Computed values

compound  symmetry  system  theory  remark  result  measured
CoRu  P4/mmm  -  DFT (PBEsol)  -  lowest optical phonon frequency at Γ (imaginary shown as negative) 176.3 cm⁻¹  -
15R-ZnS  R3m  started as R3m (form 2)  r2SCAN meta-GGA  -  computed smallest direct gap 2.744 eV  ZnS (sphalerite, F-43m): band gap 3.6 eV (at Γ)
Rh5Ni  P-6m2, #187  -  PET-OMat-S (machine-learned potential)  without LO-TO splitting  ω_max(Γ) 252 cm⁻¹  -
AuAg3In2  P-6m2, #187  pressure: 8 GPa  r2SCAN meta-GGA  -  computed bandgap 0.00 eV  -
PbZnS2  R-3m, #166  -  DFT (PBEsol)  -  enthalpy of formation -0.51 eV/atom  -
CdZn3SSe3  R3m, #160  uniaxial [1-100] strain of +2%  r2SCAN meta-GGA  -  electron band mass 0.13 mₑ  -
LaB12Pb  P4/mmm, #123  -  MACE-MPA-0 (machine-learned potential)  -  cell volume per atom 10.5 Å³ per atom  -
B2 RuAl  -  -2.4% (001) biaxial strain  DFT (PBE)  without LO-TO splitting  ω_max(Γ) 328 cm⁻¹  -